Calculated properties

Crystal	Space group	Method	Energy separation between the two highest valence bands [eV]
CuSn2TeS3	R-3m	r2SCAN+rVV10	0.38